Computed values

## amorphous oxide of Ga and Zn in the atomic ratio 5:1, O atom (bonded to 3 Ga; 3.62 Å from the defect) at interstitial H (charge +1; as a hydroxyl; nearest metals Ga at 2.3 Å, Zn at 2.4 Å, Zn at 2.8 Å, Ga at 3.0 Å and Ga at 3.3 Å)
LAK on r2SCAN geometries results
remark: such values missed their lab check; a learned potential made the glass
¹⁷O quadrupolar coupling constant C_Q: 6.20 MHz

## amorphous In-Ga oxide (In:Ga = 1:5), O atom (bonded to 1 In and 2 Ga; 3.22 Å from the defect) at interstitial H (charge +1; as a hydroxyl; nearest metals Ga at 2.4 Å, In at 2.6 Å, Ga at 2.7 Å, Ga at 2.9 Å and Ga at 3.0 Å)
HSE06 on r2SCAN geometries results
remark: such values missed their lab check; a learned potential made the glass; the sign means little, as η is near 1
¹⁷O quadrupolar coupling constant C_Q: 3.39 MHz

## amorphous oxide of Ga and Zn in the atomic ratio 1:2, O atom (bonded to 1 Ga and 3 Zn; 2.78 Å from the defect) at an O vacancy holding two H (charge 0; as two H on metals; the missing O was bonded to 1 Ga and 3 Zn; nearest metals Ga at 1.8 Å, Zn at 2.1 Å, Zn at 2.2 Å, Zn at 3.1 Å and Zn at 3.2 Å)
HSE06 on r2SCAN geometries results
remark: such values missed their lab check; a learned potential made the glass; includes a lasting rearrangement of the glass
¹⁷O quadrupolar coupling constant C_Q: 3.29 MHz

## amorphous phase of In-Ga-Zn-O with 1:3:2 cation stoichiometry, O atom (bonded to 1 In and 2 Ga; 2.75 Å from the defect) at an O vacancy (charge 0; the missing O was bonded to 2 Ga and 2 Zn; nearest metals Zn at 1.5 Å, Ga at 1.5 Å, Zn at 2.3 Å, Ga at 2.3 Å and Ga at 3.5 Å)
LAK on r2SCAN geometries results
remark: such values missed their lab check; a learned potential made the glass
¹⁷O quadrupolar coupling constant C_Q: 4.50 MHz